[Ni(C6H4O2)(H2O)4] species in an aqueous medium, octahedral, triplet, ligand bound by 2 phenolic O; ligand, in any protonation state: catecholate; B3LYP-D4/C-PCM with no outer waters (remark: a structure keeps a stray imaginary mode); bond length from Ni to the ligand's phenolic O 2.000 Å; r_min(Ni–O_water) 2.130 Å; longest Ni–O(aqua) distance 2.153 Å